* bare β-Mo2N(001), reaction MoO2Cl2 → MoO2Cl* + Cl*, 1.44 nm² supercell: r2SCAN+rVV10 (remark: its electronic state is in doubt; r2SCAN+rVV10's magnetism here may be an artefact; the slab has a lower form) dTS(Mo–Cl) of the bond cleaved in the reaction 3.31 angstrom, lower bound on the imaginary frequency along the reaction coordinate at the transition state 89 cm⁻¹, zero-point energy of the transition state less that of the separated reactants 0.02 eV